{"compound": "clean AlN(10-10)", "system": "Pt atom (bonded to 3 C, and to 2 N of the surface) of adsorbed Pt(MeCp)Me3 (with a ligand detached from its metal), adsorption density 1.08 nm⁻²", "method": "r2SCAN+rVV10", "remark": "partly dissociated, with a bond stretched by over 18%", "minimum Pt–C bond length [Å]": 2.05, "d_max(Pt–C) [Å]": 2.07, "d_min(Pt_ads–N_surf) [Å]": 2.33, "d_max(Pt–N) to the surface [Å]": 2.39, "vertical distance above the highest heavy atom of the adsorbate-free surface [Å]": 1.9}